Calculated properties

- LiSbTe2 (space group P-421m): SevenNet-0 (machine-learned potential) (remark: doubtful: it relaxed to a cell whose proportions differ from the given one's by over 8%) elastic constant C44 5.72 GPa, Poisson's ratio (Hill average) 0.345, longitudinal speed of sound in a polycrystal 2.526 km/s, transverse speed of sound in a polycrystal 1.230 km/s, elastic Debye temperature 130.5 K
- rhombohedral Zn2PBr (space group R3m): PET-OMat-S+D3(BJ) (machine-learned potential) elastic constant C44 5.15 GPa
- MgZnSe2 (space group R-3m): MACE-MPA-0 (machine-learned potential) elastic constant C44 29.46 GPa, Poisson's ratio (Hill average) 0.298, longitudinal speed of sound in a polycrystal 4.605 km/s, transverse speed of sound in a polycrystal 2.470 km/s, elastic Debye temperature 302.2 K
- trigonal Cd2PI (space group P3m1): PET-MAD-S 1.6 (machine-learned potential) elastic constant C44 3.81 GPa
- rhombohedral Ga2Al3As4Sb (space group R3m): PET-OMat-S (machine-learned potential) elastic constant C44 32.93 GPa
- rhombohedral ScAlO3 (space group R3c): rigid-ion Morse (force field) elastic constant C44 95.67 GPa, Poisson's ratio (Hill average) 0.285, longitudinal speed of sound in a polycrystal 9.435 km/s, transverse speed of sound in a polycrystal 5.174 km/s, elastic Debye temperature 796.1 K [expt.: ScAlO3 (Pnma): longitudinal speed of sound = 9.25 km/s (polycrystal, bulk density 4.15 g/cm3), transverse speed of sound = 4.86 km/s (polycrystal, bulk density 4.15 g/cm3)]
- hexagonal HfZr2NbN4 (space group P-6m2): MACE-MPA-0 (machine-learned potential) elastic constant C44 139.6 GPa
- rhombohedral ZnGeBr6 (space group R3): PET-MAD-S 1.6+D3(BJ) (machine-learned potential) elastic constant C44 5.05 GPa, Poisson's ratio (Hill average) 0.271
- rhombohedral Sn5Ge3Si2 (space group R3m): PET-OMat-S (machine-learned potential) elastic constant C44 23.74 GPa, Poisson's ratio (Hill average) 0.263, Vickers hardness (empirical estimate) 3.910 GPa
- tetragonal Zr3CN2 (space group I4/mmm): PET-MAD-S 1.6 (machine-learned potential) elastic constant C44 125.2 GPa, Poisson's ratio (Hill average) 0.215, longitudinal speed of sound in a polycrystal 7.697 km/s, transverse speed of sound in a polycrystal 4.639 km/s, elastic Debye temperature 658.6 K
- rhombohedral NaLiTa2O6 (space group R3): PBEsol elastic constant C44 23.42 GPa, highest zone-centre vibration of the computed cell 783.6 cm⁻¹, Poisson's ratio (Hill average) 0.300, longitudinal speed of sound in a polycrystal 4.536 km/s, transverse speed of sound in a polycrystal 2.423 km/s, elastic Debye temperature 351.8 K
- trigonal Ti3Mo3Al2C4 (space group P3m1): MACE-MPA-0 (machine-learned potential) elastic constant C44 104.0 GPa, Poisson's ratio (Hill average) 0.249
- tetragonal HfZrGeSiO8 (space group I-4): PBE elastic constant C44 69.09 GPa, highest zone-centre vibration of the computed cell 815.5 cm⁻¹, energy of mixing from Hf2GeSiO8 and Zr2GeSiO8 in the I-4 structure 0.335 meV/atom, Poisson's ratio (Hill average) 0.318, longitudinal speed of sound in a polycrystal 7.091 km/s, transverse speed of sound in a polycrystal 3.665 km/s
- tetragonal BaSrBi (space group I4/mmm): PBEsol (remark: doubtful) elastic constant C44 12.90 GPa, Poisson's ratio (Hill average) 0.248, longitudinal speed of sound in a polycrystal 2.604 km/s, transverse speed of sound in a polycrystal 1.507 km/s, elastic Debye temperature 145.8 K
- rhombohedral In2CS (space group R3m): PBEsol (remark: doubtful) elastic constant C44 19.88 GPa, Poisson's ratio (Hill average) 0.323, longitudinal speed of sound in a polycrystal 4.577 km/s, transverse speed of sound in a polycrystal 2.343 km/s, elastic Debye temperature 285.4 K
- InAlSe3 (space group R32): MACE-MPA-0 (machine-learned potential) elastic constant C44 15.04 GPa, highest zone-centre vibration of the computed cell 252.2 cm⁻¹, Poisson's ratio (Hill average) 0.362, longitudinal speed of sound in a polycrystal 4.027 km/s, transverse speed of sound in a polycrystal 1.871 km/s, elastic Debye temperature 218.6 K